Calculated properties

* the gas-phase protolysis Nb(CH3O)Cl4 + CH3OH → Nb(CH3O)2Cl3 + HCl: ωB97X-D3(BJ) new Nb–O bond length in the first product 1.85 Å, Mayer's bond order for the new niobium-oxygen bond in the first-listed product 1.08, Nb Hirshfeld charge (first product) 0.82 e, r_H–Cl (new bond in product 2) 1.28 Å, Mayer bond order (MBO) of the newly formed H–Cl bond in the second product 0.99
* α-gallium sesquioxide, Al in an interstitial position, charge +3, no free-carrier scattering, 1e20 defects/cm³: PBEsol (partly with r²SCAN force constants) + T-matrix and Boltzmann transport (remark: the same calculation in r2SCAN missed its lab check on dopants that give free carriers; the defect's scattering is probably a little low) mean phonon-defect scattering rate at 1.5 THz (force-constant perturbation only) 12 ns⁻¹, mean phonon-defect scattering rate at 2 THz (force-constant perturbation only) 43 ns⁻¹, mean phonon-defect scattering rate at 3 THz (force-constant perturbation only) 270 ns⁻¹, mean phonon-defect scattering rate at 4 THz (force-constant perturbation only) 160 ns⁻¹, mean phonon-defect scattering rate at 6 THz (force-constant perturbation only) 180 ns⁻¹, mean phonon-defect scattering rate at 8 THz (force-constant perturbation only) 220 ns⁻¹
* Si₂H₆(a) → SiH₃SiH₂(a) + H(a) on Si-terminated t-MoSi₂(112) predosed to a coverage of 16.9 F atoms/nm², 1.24 nm² cell: RPBE//rev-vdW-DF2 (remark: the surface itself rearranges; the layer rearranges into a higher form than its reference, and a lower one may exist; the layer has a lower arrangement that the search missed; may include a further rebuilding of the surface) reverse reaction barrier with respect to separately adsorbed products 0.68 eV
* the fifth transition state in the aqueous cleavage of the Si-N bond of Si(NH2)F2-NHSiH3 (a cluster model of silicon nitride) by F⁻ with NH4⁺, 3 further explicit waters, etchant at 1 mol/L, its parts already together, associative path; at this point: Si-N breaks: ωB97M-V/SMD//B3LYP-D4 Wiberg bond index of the Si–N bond to the leaving group 0.07, IAO charge on the central Si atom 1.98 e, charge of the departing N atom in the intrinsic atomic orbital basis -1.01 e
* gaseous NbCl5(PH3), name: pentachloro(phosphine)niobium: CCSD(T)//ωB97X-D3(BJ) (remark: not checked against measurements) vertical ionization energy 10.45 eV, vertical electron affinity 2.64 eV, electron affinity (adiabatic) 3.03 eV, vertical detachment energy of the anion 3.27 eV
* tetragonal Hf₀.₅Zr₀.₅O₂:La,W (P42/nmc, 12.5% La and 6.25% W relative to all cations), stress-free, one quasi-random Hf13Zr13La4W2O64 cell: r²SCAN+rVV10 (remark: this method missed its lab check; the tetragonal cell is distorted, and is tetragonal only on average) total energy relative to the ferroelectric orthorhombic phase (Pca21) -36.0 meV per formula unit
* ZnTe [F-43m], N on Te's site, charge -1, no free-carrier scattering, 1e20 defects/cm³: HSE06 (partly with r²SCAN force constants) + T-matrix and Boltzmann transport (remark: the same calculation in r2SCAN missed its lab check on dopants that give free carriers; the defect's scattering is probably a little low) lattice thermal conductivity at 300 K with defect scattering from force-constant changes only 13.1 W/m·K
* α-quartz SiO2 [P3221], Ga on Si's site next to Zr on Si's site, charge 0, spin 1/2, about C1 symmetry, nucleus: Si with 4 O at 1.60 to 1.62 Å, 3.46 Å from the atom with the most spin: r²SCAN on HSE06 geometries (remark: HSE06, which gave the structure, may spread the hole too far; the isotropic part lacks core polarization) isotropic HFCC of ²⁹Si 11.5 MHz, silicon-29 dipolar hyperfine coupling constant (A∥ − A_iso)/2 -0.65 MHz
* cobalt monosilicide [P2₁3], freestanding (100) thin film (t = 0.66 nm), 12 atomic layers, both faces Co/Si-terminated and cut 0.87 Å above the next Co/Si layer, with 5.2 Cl atoms/nm² adsorbed in an ordered layer on the top face, 300 K, current along the less conductive in-plane <100> axis: PBEsol on rescaled r²SCAN geometries (remark: not checked against measurements; a lower magnetic state may have been missed; functionals differ widely on its moments) ballistic Landauer conductance per unit width at μ − EF = -0.2 eV 1.78 G₀/nm, ballistic Landauer conductance per unit width at μ − EF = -0.1 eV 1.85 G₀/nm, ballistic Landauer conductance per unit width at μ − EF = +0.1 eV 3.11 G₀/nm, ballistic Landauer conductance per unit width at μ − EF = +0.2 eV 2.13 G₀/nm
* monoclinic ZrO2 [P21/c], Si on Zr's site next to interstitial O, charge -1, spin 1/2, about C1 symmetry, nucleus: O with 3 Zr at 2.01 to 2.16 Å and 1 O at 2.29 Å, 2.29 Å from the atom with the most spin: HSE06 (remark: this charge is never the stable one) principal component of A(¹⁷O) with the smallest absolute value -0.01 MHz, ¹⁷O A-tensor eigenvalue of intermediate magnitude -0.17 MHz, ¹⁷O HFC principal value Aii (greatest in magnitude) -14.4 MHz, core-polarization contribution to the ¹⁷O isotropic hyperfine coupling constant 3.76 MHz
* diamond-cubic Ge [Fd-3m], Al on Ge's site next to Sb on Ge's site, at the measured lattice, charge 0, C3v symmetry, local vibrational mode: the highest of 2, 2-fold degenerate: PBEsol harmonic wavenumber for a supercell of 64 lattice sites with single-k-point sampling 390 cm^-1
* Ta4N5 [I4/m], interstitial Os: RPBE on r²SCAN geometries (remark: not checked against measurements) dissolution energy of Os, referenced to bulk Os 4.96 eV